First-principles data

[DFT (r2SCAN)] Co4PdSe8 (No. 216): formation energy = -0.31 eV/atom